First-principles data

crystal, space group, theory, result
Sc4RhAgGa2, R-3m, DFT-r2SCAN, imaginary part of the interband dielectric function at 0.5 eV 72; imaginary part of the interband dielectric function at 0.75 eV 27; imaginary part of the interband dielectric function at 1 eV 16; imaginary part of the interband dielectric function at 1.25 eV 13; imaginary part of the interband dielectric function at 1.5 eV 12; imaginary part of the interband dielectric function at 2 eV 12
Ca2Pt5Si2, P4/mmm, DFT-r2SCAN, imaginary part of the interband dielectric function at 3 eV 11; imaginary part of the interband dielectric function at 5 eV 5.7
neodymium boride (NdB4), P4/mbm, DFT-r2SCAN, imaginary part of the interband dielectric function at 0.5 eV 55; imaginary part of the interband dielectric function at 0.75 eV 49; imaginary part of the interband dielectric function at 1 eV 31; imaginary part of the interband dielectric function at 1.25 eV 16; imaginary part of the interband dielectric function at 1.5 eV 9.9; imaginary part of the interband dielectric function at 2 eV 7.8
Y2ScS3, P-3m1, DFT-r2SCAN, imaginary part of the interband dielectric function at 3 eV 1.2; imaginary part of the interband dielectric function at 5 eV 3.7
Ti-Mn-Pd compound Ti3Mn2Pd, P4/mmm, DFT-r2SCAN, imaginary part of the interband dielectric function at 3 eV 25; imaginary part of the interband dielectric function at 5 eV 11
SrY2Rh9, R-3m, DFT-r2SCAN, imaginary part of the interband dielectric function at 0.5 eV 96; imaginary part of the interband dielectric function at 0.75 eV 70; imaginary part of the interband dielectric function at 1 eV 55; imaginary part of the interband dielectric function at 1.25 eV 48; imaginary part of the interband dielectric function at 1.5 eV 41; imaginary part of the interband dielectric function at 2 eV 28
Ba-Sr-Zn-Ga compound BaSr2Zn2Ga2, R-3m, r2SCAN+rVV10, imaginary part of the interband dielectric function at 3 eV 3.4; imaginary part of the interband dielectric function at 5 eV 4.9
Ta2Co3P, P63/mmc, DFT-r2SCAN, imaginary part of the interband dielectric function at 0.5 eV 80; imaginary part of the interband dielectric function at 0.75 eV 59; imaginary part of the interband dielectric function at 1 eV 44; imaginary part of the interband dielectric function at 1.25 eV 42; imaginary part of the interband dielectric function at 1.5 eV 36; imaginary part of the interband dielectric function at 2 eV 21
Bi3SbTe4Y8, R-3m, r2SCAN+rVV10, imaginary part of the interband dielectric function at 0.5 eV 2.5; imaginary part of the interband dielectric function at 0.75 eV 1.0; imaginary part of the interband dielectric function at 1 eV 0.59; imaginary part of the interband dielectric function at 1.25 eV 1.0; imaginary part of the interband dielectric function at 1.5 eV 2.7; imaginary part of the interband dielectric function at 2 eV 5.6
Sc2TiNi3, Immm, DFT-r2SCAN, imaginary part of the interband dielectric function at 3 eV 18; imaginary part of the interband dielectric function at 5 eV 7.5
Nb4SnB2As, P-6m2, DFT-r2SCAN, imaginary part of the interband dielectric function at 3 eV 16; imaginary part of the interband dielectric function at 5 eV 15
lanthanum yttrium bismuth telluride (LaYBiTe), R3m, r2SCAN+rVV10, imaginary part of the interband dielectric function at 3 eV 9.1; imaginary part of the interband dielectric function at 5 eV 9.0
AsSSc4Se2, P2/m, DFT-r2SCAN, imaginary part of the interband dielectric function at 0.5 eV 24; imaginary part of the interband dielectric function at 0.75 eV 9.9; imaginary part of the interband dielectric function at 1 eV 16; imaginary part of the interband dielectric function at 1.25 eV 10; imaginary part of the interband dielectric function at 1.5 eV 5.9; imaginary part of the interband dielectric function at 2 eV 3.5
scandium nickel silicide (Sc2Ni3Si2), Pbam, DFT-r2SCAN, imaginary part of the interband dielectric function at 0.5 eV 3.6; imaginary part of the interband dielectric function at 0.75 eV 24; imaginary part of the interband dielectric function at 1 eV 32; imaginary part of the interband dielectric function at 1.25 eV 33; imaginary part of the interband dielectric function at 1.5 eV 33; imaginary part of the interband dielectric function at 2 eV 23
ZrTiGe, P-62m, DFT-r2SCAN, imaginary part of the interband dielectric function at 0.5 eV 50; imaginary part of the interband dielectric function at 0.75 eV 30; imaginary part of the interband dielectric function at 1 eV 26; imaginary part of the interband dielectric function at 1.25 eV 33; imaginary part of the interband dielectric function at 1.5 eV 38; imaginary part of the interband dielectric function at 2 eV 17
Mo-Rh compound MoRh, P4/mmm, DFT-r2SCAN, imaginary part of the interband dielectric function at 0.5 eV 22; imaginary part of the interband dielectric function at 0.75 eV 28; imaginary part of the interband dielectric function at 1 eV 40; imaginary part of the interband dielectric function at 1.25 eV 55; imaginary part of the interband dielectric function at 1.5 eV 56; imaginary part of the interband dielectric function at 2 eV 42